Simulation summary

DD-r2SCANH predicts that ErTaO$_4$ (erbium orthotantalate) [C2/c] (remark: 4f levels left out) has a calculated band gap of 6.66 eV.
r2SCAN meta-GGA predicts that KTbTe$_2$ [R-3m] has a bulk modulus of 30 GPa.
r2SCAN meta-GGA predicts that BaTi$_3$Nb$_4$O$_{17}$ [Cmcm] has a formation energy of -3.12 eV per atom.
RPBE predicts that Ag$_3$Au$_7$ [C2/m] has an adsorption energy of H by RPBE of 0.238 eV, an adsorption energy of CO by RPBE of -0.04 eV and an adsorption energy of H less that of CO by RPBE of 0.28 eV.
r2SCAN meta-GGA gives interstitial Ag in HfTaC2 [R-3m] (remark: with one C atom pushed out of its site, with the framework broken) a binding energy of one added Ag atom of -9.42 eV.
PBEsol+U+V (U and V by linear response) predicts that V$_7$(PO$_4$)$_6$ [P-1] (element: V) has a band gap by PBEsol+U+V of 3.00 eV.
r2SCAN+rVV10 gives Bi$_5$CuS$_8$ [C2] a shear modulus of 25 GPa and a Young's modulus of 64 GPa.
r2SCAN+U with 4 eV on Mn predicts that the LiAg$_3$Mn$_2$O$_6$(13-1) surface [C2/m] (on: cation, u: Mn 4) has an adsorption energy of NH3 on a metal or metalloid ion of -1.04 eV.
r2SCAN meta-GGA predicts that the Ba$_{24}$Zr$_5$MoO$_{36}$(210) surface [P-3] has an ionization energy of 1.37 eV.
r2SCAN meta-GGA gives Ge$_2$SiO$_6$ [Ibam] a formation energy of -2.14 eV per atom.
r2SCAN meta-GGA predicts that the Lu$_3$Os$_2$Ga$_9$(001) surface [Immm] has a surface energy of 1.32 J/m².
band alignment (HSE06, as a correction to r2SCAN+rVV10) predicts that the Ag$_2$ZnSiTeS$_3$(110) surface [Cm] (remark: from the mean of two faces 0.7 eV apart; about 0.6 eV less on a face of like energy) has a margin for making hydrogen at pH 7 by HSE06 of 0.01 eV and a limiting margin for splitting neutral water by HSE06 at the most stable face of 0.01 eV.
r2SCAN+rVV10 predicts that TlHgAsS$_3$ [Cmce] has a formation energy of -0.30 eV per atom.
r2SCAN meta-GGA gives Zn$_2$Si$_2$SbP$_3$ [C2] a volume of 20.8 Å³ per atom.
r2SCAN meta-GGA gives the Ag$_2$CdSiTe$_4$(032) surface [Pc] a surface energy of 0.25 J/m².
r2SCAN meta-GGA gives AuTl$_2$Sn$_3$ [P-3m1] a bulk modulus of 37 GPa.